Fe2HfF8 (space group I-42m) by DFT-PBEsol => lowest optical phonon at the zone centre (negative if imaginary) 56.61 cm⁻¹
Rh2ZnIn5 (space group P42/m) by DFT-PBEsol => lowest optical phonon at the zone centre (negative if imaginary) 42.26 cm⁻¹